alpha-PbO2-type GeO2 by rSCAN (remark: doubtful: it includes the strain energy of another functional's geometry) → energy of formation -1.79 eV/atom; vs measured: GeO2 (phase not stated): formation enthalpy -539.2 kJ/mol
h-BN, -1.5% uniaxial strain along [0001] by rev-vdW-DF2 (remark: doubtful) → hole mass (harmonic mean over directions) 1.030 m_e
VCl3 (space group R-3, rhombohedral) by DFT-LDA → density of states within about 0.2 eV of the Fermi level 0.966 states/eV per atom, spin polarisation near the Fermi level 100 %, largest spin moment on one atom 1.681 μB
Cu2AgSb (space group F-43m, cubic), at 6 GPa by rSCAN → density of states within about 0.2 eV of the Fermi level 0.272 states/eV per atom, mean Fermi velocity 6.509 10⁵ m/s
WFe4TeO12 (space group Cmmm, orthorhombic) by RPBE → net moment 0.25 μB/atom
Ti2NbHfSi4 (space group Pmmm, orthorhombic) by GGA-PBEsol (remark: doubtful: it includes the strain energy of another functional's geometry) → energy of formation -0.54 eV/atom
TiSiO4 (space group Cmmm, orthorhombic), +2.4% uniaxial strain along [100], other dimensions held by GGA-PBE (remark: without LO-TO splitting) → top optical phonon 812 cm-1
Al2O3 (space group R-3, rhombohedral), +2% uniaxial strain along [0001], other dimensions held by MACE-MPA-0+D3(BJ) (machine-learned potential) → energy relative to the unstrained cell 3.498 meV/atom, uniaxial stress, positive in tension 6.195 GPa
AuCs2PCl6 (space group P4/mmm, tetragonal) by r²SCAN → volume 27.7 Å³/atom
Bi2ScAlO6 (space group P4/mmm) by GGA-PBEsol → lattice constant a 3.918 Å, lattice constant c 7.693 Å, density 8.239 g/cm³, mean distance to the nearest neighbour 2.060 Å
AgNaCl2 (space group P-3m1, trigonal) by GGA-PBE (remark: doubtful: it includes the strain energy of another functional's geometry) → energy relative to the P3m1 order -1.496 meV/atom
1T-NiTe2 (space group P-3m1), -0.75% biaxial strain in the (10-10) plane by PBE+D3(BJ) → density of states within about 0.2 eV of the Fermi level 0.526 states/eV per atom, mean Fermi velocity 6.220 10⁵ m/s, energy relative to the unstrained cell 0.973 meV/atom, mean in-plane stress, positive in tension -0.922 GPa
AgSbF2Br2 (space group Pmn2_1, orthorhombic) by HSEsol → computed smallest direct gap 3.048 eV
Sn4CuAg11 (space group Fmm2, orthorhombic), -3% biaxial strain in the (010) plane by GGA-PBE → volume 18.7 Å³/atom
SiC (space group P-6m2, hexagonal), +2.4% biaxial strain in the (0001) plane by GFN1-xTB (tight binding) (remark: doubtful) → mean electron mass 0.37 m_e; vs measured: unstrained SiC (phase not stated): electron mass 0.6 m_e (mean value)
Nb2S5 (space group I4/mmm, tetragonal) by MACE-MPA-0 (machine-learned potential) → shear modulus (Hill average) 11.52 GPa, Young's modulus (Hill average) 32.03 GPa, energy relative to the C2/m structure 183.6 meV/atom, Poisson's ratio (Hill average) 0.391, longitudinal speed of sound in a polycrystal 5.250 km/s, transverse speed of sound in a polycrystal 2.225 km/s
B2 ScAl (space group Pm-3m), -1.5% biaxial strain in the (001) plane by DFT-LDA → volume 18.0 Å³/atom
Mn2CoFe3 (space group P3m1, trigonal) by PET-OMat-S (machine-learned potential) → elastic constant C44 99.86 GPa, Poisson's ratio (Hill average) 0.217, longitudinal speed of sound in a polycrystal 5.976 km/s, transverse speed of sound in a polycrystal 3.593 km/s, elastic Debye temperature 543.4 K
ordered CdSe0.5S0.5 (space group P-4m2, tetragonal) by Stillinger-Weber (force field) → elastic constant C44 40.78 GPa, Poisson's ratio (Hill average) 0.240, longitudinal speed of sound in a polycrystal 4.447 km/s, transverse speed of sound in a polycrystal 2.600 km/s, elastic Debye temperature 288.9 K
MgNaHI2 (space group P2/m, monoclinic) by PBE+D3(BJ) → energy of formation -0.95 eV/atom
PbZnS2 (space group P4mm, tetragonal) by rev-vdW-DF2 (remark: doubtful) → density of states within about 0.2 eV of the Fermi level 0.147 states/eV per atom
CdSi2 (space group R-3m, rhombohedral) by GGA-PBE (remark: doubtful: it includes the strain energy of another functional's geometry) → energy of formation 0.29 eV/atom
ordered Mg0.5Zn0.5Te (space group P4/mmm, tetragonal) by GGA-PBE → volume 25.5 Å³/atom
beta-cristobalite SiO2 (space group I-42d, tetragonal), +1% biaxial strain in the (001) plane by DFT-LDA → computed band gap 5.46 eV; vs measured: unstrained SiO2 (phase not stated): band gap 9.0 eV (300 K)